r²SCAN predicts that ZrTaP2 [P63/mmc, #194] has a calculated band gap of 0.00 eV.
r²SCAN gives CsNaMn2As2 [P4/nmm, #129] a net magnetic moment of 0.00 μB per atom.
r2SCAN+rVV10 gives iron telluride [C2/m, #12] a formation energy of -0.07 eV per atom.
r²SCAN predicts that KPdRhF6 [P4mm, #99] has a net magnetic moment of 0.00 μB per atom.